Computed values

[rSCAN] rhombohedral Sn5Ge2Pb3 (space group R3m) (remark: doubtful: it includes the strain energy of another functional's geometry): formation energy = 0.17 eV per atom
[DFT (r2SCAN)] orthorhombic V2MoSi (vanadium molybdenum silicide) (space group Ama2): reflectance at 589 nm = 59.78 %, refractive index at 193 nm = 1.631, extinction coefficient at 193 nm = 2.336